We ran r2SCAN on NiPtAg2 (P4mm) and found that its nearest-neighbour bond length d(Ni–Pt) is 2.56 Å, its nearest-neighbour bond length d(Ni–Ag) is 2.71 Å and its shortest Ag–Ag bond length is 2.79 Å.

We ran r2SCAN+U on Mn2Fe3W(PO4)6 (R3) and found that its nearest-neighbour bond length d(P–O) is 1.50 Å, its nearest-neighbour bond length d(Fe–O) is 1.91 Å, its nearest-neighbour bond length d(W–O) is 1.92 Å and its nearest-neighbour bond length d(Mn–O) is 2.18 Å.

When LaMgPt4 (F-43m) is calculated with r2SCAN, the shortest Pt–Pt bond length is 2.68 Å, the nearest-neighbour bond length d(La–Pt) is 3.17 Å and the nearest-neighbour bond length d(Mg–Pt) is 3.17 Å.

We ran r2SCAN+rVV10 on TlTbP2Se6 (P2_1) and found that its nearest-neighbour bond length d(P–Se) is 2.13 Å, its nearest-neighbour bond length d(Tb–Se) is 2.97 Å and its nearest-neighbour bond length d(Tl–Se) is 3.22 Å.

We ran r2SCAN on Ca2ZnAl3 (Cm) and found that its nearest-neighbour bond length d(Zn–Al) is 2.63 Å, its shortest Al–Al bond length is 2.68 Å and its nearest-neighbour bond length d(Ca–Al) is 3.12 Å.

When Ti6IrGa5 (Immm) is calculated with r2SCAN, the nearest-neighbour bond length d(Ti–Ga) is 2.73 Å, the nearest-neighbour bond length d(Ti–Ir) is 2.74 Å and the shortest Ga–Ga bond length is 2.75 Å.

When CaCu2P2 (P4/nmm) is calculated with r2SCAN, the nearest-neighbour bond length d(Cu–P) is 2.30 Å and the nearest-neighbour bond length d(Ca–P) is 3.03 Å.

We ran r2SCAN on La2Au2Sn (Immm) and found that its shortest Au–Au bond length is 2.81 Å, its nearest-neighbour bond length d(Au–Sn) is 2.95 Å and its nearest-neighbour bond length d(La–Au) is 3.21 Å.